DFT results

Q: What does HSE06 (relaxed in HSE06) give for a water molecule taken up intact or as two OH groups by an amorphous oxide of indium, gallium and zinc in the atomic ratio 5:1:6 (at a site beside a void where it rests at charge 0 as two hydroxyls, with O bonded to Zn at 2.06 Å, In at 2.23 Å, In at 2.42 Å, and O bonded to Zn at 1.93 Å, Zn at 1.98 Å, Zn at 2.13 Å, Fermi level at the conduction band minimum, against water vapour) (remark: a learned potential made the glass; not checked against measurements, and a related check on crystals missed; without dispersion; one site in one model)?
A: The E_form, charge state 0 is -1.49 eV.

Q: What does RPBE//rev-vdW-DF2 give for Ru(10-11) slab carrying adsorbed Ru(cyclo[C(CH₂CH₂)CHCHCHCH]) (remark: the same calculation in rev-vdW-DF2 missed its lab check)?
A: The energy of formation from Ru(s), CH₄(g) and H₂(g) is 7.83 eV.

Task: estimate the r2SCAN+rVV10//rev-vdW-DF2 result for SiH₃SiH surface species on a Mo₃Si(110) slab with silicon termination (remark: the same calculation in rev-vdW-DF2 missed its lab check; an adsorbate has partly split).
Answer: E_f (vs. SiH₄(g), H₂(g)) -1.81 eV

Q: What does HSE06 (relaxed in HSE06) give for oxygen interstitial (O_i) in amorphous In-Ga oxide with In:Ga = 1:2 (E_F = E_CBM, μ_O = ½E(O₂), peroxide site, bond lengths at q = 0: O(1)–Ga 1.95 Å, O(1)–In 2.18 Å, O(2)–In 2.14 and 2.15 Å) (remark: a learned potential made the glass; not checked against measurements, and a related check on crystals missed; one site in one model; includes a lasting rearrangement of the glass)?
A: The E_form, charge state -1 is 0.30 eV.

Task: estimate the HSE06 hybrid DFT result for near-interface H interstitial in nitrided SiO₂/4H-SiC on the polar faces (2.1 Å into the 4H-SiC from interface 2, the C face, (000-1), of 4H-SiC against nitrided SiO2, bonded to 1 C at charge +1, bonded to 1 C at charge -1, Fermi level at the VBM of 4H-SiC, against H2 molecules) (remark: one site in one model; not checked against measurements).
Answer: E_form(q = +1) -0.35 eV, E_form(q = 0) 0.93 eV and E_form(q = -1) 2.49 eV

Task: estimate the HISS result for F on O's site in amorphous In-Ga-Zn oxide (In:Ga:Zn = 10:1:1) (at an O site originally bonded to Ga at 1.87 Å, In at 2.19 Å, In at 2.31 Å, Fermi level at the conduction band minimum, against ½F2 and ½O2) (remark: a learned potential made the glass; not checked against measurements; one site in one model).
Answer: E_form, charge state +1 -1.04 eV

Q: What does r2SCAN meta-GGA give for interstitial H near the Si(110)/SiO₂ interface (0.2 Å into the Si from interface 1, bonded to 1 Si at charge +1, bonded to 1 Si at charge -1, Fermi level at the VBM of Si, against H2 molecules) (remark: one site in one model; its depth differs with its charge; not checked against measurements)?
A: The E_form(q = -1) is 1.91 eV.

Task: estimate the r2SCAN meta-GGA result for F on O's site in amorphous Ga-Zn oxide (Ga:Zn = 1:5) (at an O site originally bonded to Ga at 1.82 Å, Ga at 1.84 Å, Zn at 1.98 Å, Fermi level at the conduction band minimum, against ½F2 and ½O2) (remark: a learned potential made the glass; not checked against measurements; one site in one model; the ion has left its site, so it's more like an interstitial near a neutral vacancy).
Answer: E_form, charge state -1 0.34 eV

Q: What does rev-vdW-DF2 give for OH adsorbed on the Hf/N termination of HfN(100) (remark: this method missed its lab check; the program warned about an electronic state)?
A: The E_f (vs. H₂O(g), H₂(g)) is -1.73 eV.

Task: estimate the rev-vdW-DF2 result for Al(CH3CH(CH2)CH3)3Cl adsorbed on Al-terminated γ-TiAl(110) (remark: this method missed its lab check).
Answer: E_f (vs. Al(s), CH₄(g), HCl(g), H₂(g)) 5.15 eV

Q: What does RPBE//rev-vdW-DF2 give for Ta(CH₃) surface species on a TaSi₂(10-12) slab with silicon termination (remark: the same calculation in rev-vdW-DF2 missed its lab check)?
A: The energy of formation from Ta(s), CH₄(g) and H₂(g) is 0.53 eV.

Task: estimate the r2SCAN meta-GGA result for interstitial H near the interface of orthorhombic Hf0.5Zr0.5O2(100) on amorphous Al2O3 (2.5 Å into the amorphous Al2O3 from interface 2, bonded to 1 O at charge +1, bonded to 2 Al at charge -1, Fermi level at the VBM of orthorhombic Hf0.5Zr0.5O2, against H2 molecules) (remark: one site in one model; not checked against measurements).
Answer: E_form(q = +1) -2.49 eV, E_form(q = 0) 2.60 eV and E_form(q = -1) 3.67 eV

Task: estimate the optB88-vdW//rev-vdW-DF2 result for adsorbed Mo(HI)(NH)I on β-phase Mo₂N(001) with a mixed Mo–N termination (remark: the same calculation in rev-vdW-DF2 missed its lab check; the program warned about an electronic state; some starts fell apart, so it may be short-lived).
Answer: E_f (vs. Mo(s), HI(g), NH₃(g), H₂(g)) -2.54 eV

Q: What does rev-vdW-DF2 give for Rh(cyclo[CCHCHCHCH])(CH2CHCHCH2) adsorbed on Rh(111) (remark: this method missed its lab check)?
A: The energy of formation from Rh(s), CH₄(g) and H₂(g) is 7.72 eV.

Task: estimate the HSE06 hybrid DFT result for an O vacancy near the interface of m-HfO₂(001) on a-SiO₂ (0.5 Å into the monoclinic HfO2 from interface 2, at a site bonded to 2 Hf + 1 Si, Fermi level at the VBM of monoclinic HfO2, against O2 molecules) (remark: one site in one model; includes a wider rearrangement of the stack; not checked against measurements).
Answer: E_form(q = +2) -0.52 eV and E_form(q = +1) 2.68 eV

Q: What does RPBE//rev-vdW-DF2 give for TaNBr₃ on N-terminated ε-TaN(10-11) (remark: the same calculation in rev-vdW-DF2 missed its lab check)?
A: The E_f (vs. Ta(s), HBr(g), NH₃(g), H₂(g)) is -5.94 eV.